According to r2SCAN+D4, GeSi2As (R-3m) has a volume of 22.0 Å³ per atom.
According to DFT (r2SCAN), Ta2ReMn (Fm-3m) has a bulk modulus of 271 GPa.